Computed values

| Formula | Symmetry | System | Functional | Result |
|---|---|---|---|---|
| tetragonal intermetallic MnCo2Fe9 | No. 123 | - | MEAM (force field) | lowest zone-center optical phonon frequency (negative if imaginary) 92.88 cm⁻¹ |
| Eu2Pt | Fm-3m | - | PBEsol | ρ 9.730 g/cm³; mean nearest-neighbor separation 3.024 Å; unit-cell parameter a 6.984 Å; mean bond length between the Eu site and its 3 nearest neighbours 3.024 Å |
| hexagonal Ta2Cr2AlC3 (tantalum chromium aluminum carbide) | No. 194 | (0001) in-plane biaxial strain of -1% | PET-OMat-S (machine-learned potential) | E_strain 3.460 meV per atom; direction-averaged in-plane stress σ_ip (positive for tension) -4.831 GPa |
| tetragonal ordered Cd0.8Zn0.2S | No. 119 | (001) in-plane biaxial strain of -1.6% | LDA | volume per atom 23 Å^3/atom |